Calculated properties

compound	symmetry	method	remark	result
Cd3Se4Sn	I-42m	LDA	-	mean electron mass 0.29 m_e
BaCuSnGe2	I4mm	PBEsol	-	volume 22.4 Å³/atom
Pd4W	R-3m	PET-OMat-S (machine-learned potential)	-	volume 15.4 Å³/atom
AgCaZn2	R-3m	r2SCAN	-	energy of formation -0.19 eV/atom
CSiSn	Cm	PBEsol	-	energy of formation 0.51 eV/atom
Ti3RhCo2	P4/mmm	r2SCAN	doubtful	largest spin moment on one atom 1.482 μB
Pb2SSe2Sn	I4mm	LAK	-	theoretical smallest direct gap 0.486 eV
Cd3HgPt4	I4/mmm	r2SCAN	-	theoretical band gap 0.00 eV